Computed values

crystal & space group & case & method & remark & result & measured \\
\hline
2H-CuInO2 & P63/mmc & +3.6% shear strain between [11-20] and [0001] & PBE0 & - & calculated band gap 2.25 eV & - \\
SnHfSi₂O₈ & Cmmm, No. 65 & cell parameters taken from SnGeSi₂O₈ & GGA-PBE & - & calculated smallest direct gap 3.379 eV & - \\
IrCo₂Si₆ & Immm, No. 71 & - & revPBE & doubtful: it includes the strain energy of another functional's geometry & formation energy -0.40 eV/atom & - \\
BiFeO₃ (bismuth iron oxide) & Pm-3m, No. 221 & - & GGA-PBEsol & - & lattice constant a 3.802 Å; density 9.453 g/cm³; mean distance to the nearest neighbour 2.058 Å & BiFeO3 (R3c): density = 8.4 g/cm³ \\
GeSnSe₄ & - & free-standing 2D crystal, +0.8% in-plane biaxial strain & SevenNet-l3i5+D3(BJ) (machine-learned potential) & - & energy relative to the unstrained cell 1.213 meV/atom; mean in-plane stress, positive in tension 0.590 N/m & - \\
Ga2PAs & Cm & +4.5% biaxial strain in the (001) plane & GGA-PBE & - & energy relative to the unstrained cell 34.48 meV/atom; mean in-plane stress, positive in tension 5.275 GPa & - \\
Ba3In2O6 & I4/mmm & -0.8% biaxial strain in the (100) plane & LDA & - & hole mass (harmonic mean over directions) 0.997 m_e & - \\
AgZn₂Sn & F-43m, No. 216 & - & GGA-PBE & doubtful: the k-mesh, or the interpolation on it, may be too coarse & density of states within about 0.2 eV of the Fermi level 0.461 states/eV per atom & - \\
cubic potassium cadmium trifluoride & - & - & SevenNet-0 (machine-learned potential) & without LO-TO splitting & highest zone-center phonon frequency 379 cm-1 & - \\
Cu₂GaAlO₄ & P-3m1, No. 164 & biaxial ε_∥ = +2.4%, (0001) plane & GGA-PBEsol & - & volume 10.8 Å³/atom & - \\
MgZn₂O₃ & Cmc2₁, No. 36 & - & MACE-MPA-0 (machine-learned potential) & - & formation energy -1.97 eV/atom & - \\
GaS & - & sheet & GGA-PBE & doubtful & hole mass (harmonic mean over directions) 1.101 m_e & - \\